{"compound": "ordered TiSi0.5Ge0.5", "space_group": "Pmma", "method": "LDA", "formation enthalpy [eV/atom]": -0.4}
{"compound": "Pt4NiSi5", "space_group": "P3m1", "method": "PBEsol", "remark": "doubtful: it includes the strain energy of another functional's geometry", "formation enthalpy [eV/atom]": -0.5}
{"compound": "C3GeSnV3", "space_group": "P3m1", "method": "LDA", "remark": "doubtful: it includes the strain energy of another functional's geometry", "formation enthalpy [eV/atom]": 0.3}
{"compound": "hexagonal sodium bismuthide", "space_group": "P6_3/mmc", "measured": "formation enthalpy = -45.5 kcal/mol (hexagonal, 298 K)", "method": "PBE", "formation enthalpy [eV/atom]": -0.4}
{"compound": "Sc4InN5", "space_group": "I4/mmm", "method": "PET-OMat-S+D3(BJ) (machine-learned potential)", "formation enthalpy [eV/atom]": -1.7}
{"compound": "ordered Sn1.5Ge0.5SiN4", "space_group": "Pm", "method": "PBEsol", "remark": "doubtful", "formation enthalpy [eV/atom]": -0.2}
{"compound": "In2NP", "space_group": "P3m1", "method": "PBEsol", "formation enthalpy [eV/atom]": 0.1}
{"compound": "O6SbSn2V", "space_group": "Amm2", "method": "PBE", "formation enthalpy [eV/atom]": -1.6}
{"compound": "O6Pb2RuSn", "space_group": "P4/mmm", "method": "PBE", "formation enthalpy [eV/atom]": -1.1}
{"compound": "MnFe6Pt", "space_group": "P4/mmm", "method": "MACE-MPA-0 (machine-learned potential)", "formation enthalpy [eV/atom]": 0.0}
{"compound": "CdNa2Sn", "space_group": "P6_3/mmc", "method": "PBEsol", "formation enthalpy [eV/atom]": -0.2}
{"compound": "YScO3 (yttrium scandate)", "space_group": "Pm-3m", "method": "r2SCAN", "formation enthalpy [eV/atom]": -3.4}